crystal	system	theory	remark	base-10 logarithm of the forward reaction rate (s⁻¹ per vacant site) for the gaseous reactant at 1 Torr and 400 °C	base-10 logarithm of the forward reaction rate (s⁻¹ per vacant site) for the gaseous reactant at 1 Torr and 600 °C	base-10 logarithm of the forward reaction rate (s⁻¹ per vacant site) for the gaseous reactant at 1 Torr and 800 °C	base-10 logarithm of the forward reaction rate (s⁻¹ per vacant site) for the gaseous reactant at 1 Torr and 1000 °C
otherwise Cl-covered Si(001)-2×1	reaction Si3H8(g) → SiH(SiH3)2* + H* (dissociative adsorption) at the two atoms of one dimer (bare Si and bare Si), 2.36 nm² cell	transition-state theory on RPBE//r2SCAN+rVV10	r2SCAN+rVV10 missed its lab check on barriers	-3.2	-2.3	-1.6	-1.2